Simulation summary

Ba4Pb3Ti4Nb4O24 (P-43m) (double counting: following, kelvin: 600) was studied in r2SCAN+DMFT at 600 K, where its DMFT magnetic-ion character of the band-edge states (lesser of the two edge values, 0 if there is no gap or a broad band defines it) equals 0.00 %.
Within r2SCAN+DMFT at 600 K, VO (Pmmn) (double counting: following, kelvin: 600) is found to have a DMFT magnetic-ion character of the band-edge states (lesser of the two edge values, 0 if there is no gap or a broad band defines it) of 92 %.
Within r2SCAN+DMFT at 600 K, BO3W (R-3c) (double counting: following, kelvin: 600) is found to have a DMFT magnetic-ion character of the band-edge states (lesser of the two edge values, 0 if there is no gap or a broad band defines it) of 87 %.